{"formula": "V2KF6", "sg": "P4/mmm", "xc": "DFT (PBEsol)", "heat of formation [eV/atom]": -2.75}
{"formula": "HgYbF4", "sg": "I4_1/amd", "xc": "DFT (PBE)", "maximum magnetic moment on an individual atom [Bohr magnetons]": 0.49, "magnetization [T]": 0.06, "magnitude of the spin polarization at the Fermi level [%]": 80}